At the DFT (LDA) level, a neutral Cu interstitial in La1 P2 S7 Tl2 [C2/m] (24-atom host supercell, chemical potentials taken from the elemental phases) (remark: doubtful: it includes the strain energy of another functional's geometry) shows a formation energy of 0.9 eV. At the r2SCAN+D3(BJ) level, an atomically thin sheet of CdCl2-type CdBr2 (5-layer) shows a cleavage energy of 0.2 J/m2. According to PET-OMAD-S+D3(BJ) (machine-learned potential), Ge2 Pt1 S2 Te2 [C2/m] (remark: doubtful: it relaxed to a cell whose proportions differ from the given one's by over 8%; without LO-TO splitting) has a highest zone-center phonon of 332 cm-1. At the r2SCAN+SOC level, a neutral Y vacancy in YPdAuAg [I-4m2] (32-atom cell, from the pure elements) (remark: doubtful: it includes the strain energy of another functional's geometry) shows a formation energy of 3.0 eV. At the PET-MAD-S 1.6 (machine-learned potential) level, a neutral Se vacancy defect (site 2 of 3) in Hg1 S3 Se3 Zn5 [Pm] (24-atom host supercell, chemical potentials taken from the elemental phases) shows a formation energy of 4.0 eV. At the DFT (r2SCAN) level, the (100) surface plane of Mg4Zr5 intermetallic [I4/mmm] (d_slab = 9.4 Å) shows a surface energy of 1.6 J/m2. According to HSE12s, the palladium silver oxide Pd4AgO8 [C2/m] has a density of states within about 0.4 eV of the Fermi level of 0.464 states/eV per atom. At the DFT (r2SCAN) level, the (11-20) surface plane of cobalt platinum germanide CoPtGe4 [R-3m] (d_slab = 8.1 Å) shows a surface energy of 1.1 J/m2.